First-principles data

Crystal	Symmetry	System	expt.	Method	Electron work function [eV]
Mo₄FeB₃	I4/mcm, #140	(310) facet	-	r²SCAN	4.38
FeAl₄Si	I4/mcm, #140	(114) facet, without spin polarization	-	r²SCAN	4.40
VB₃	C2/m, #12	(111) facet	-	r²SCAN	4.86
Gd₂Ti₂O₅Te₂	I4/mmm, #139	(001) facet	-	r²SCAN	5.64
Cu2ScTe3	C2/m	(100) surface	-	r2SCAN+rVV10	5.39
ZnTi₄N₃	Cmcm, #63	(021) facet	-	r²SCAN	3.42
Sc₅As₂	C2/c, #15	(201̄) facet	-	r²SCAN	3.39
Li₂Ca₂Cu₁₅	R3̄m, #166	(101̄0) facet	-	r²SCAN	3.95
TiMo₃	Immm, #71	(013) facet	-	r²SCAN	3.82
anti-NiAs-type NbN	-	(202̄1) facet	NbN (phase not stated): work function 3.92 eV	r²SCAN	3.67
Nb₅Si₃	I4/mcm, #140	(101) facet	-	r²SCAN	3.91
Ti₅AlSb₂	I4/mcm, #140	(101) facet	-	r²SCAN	3.86
L12 FePd₃	Pm3̄m, #221	(221) facet	-	r²SCAN	4.65
BaPdCd₂	Cmcm, #63	(130) facet	-	r²SCAN	3.03
V₈Ni	I4/mmm, #139	(411) facet, without spin polarization	-	r²SCAN	4.30
NiPtSi2	Pmc21	(110) surface, no spin	-	r²SCAN	4.90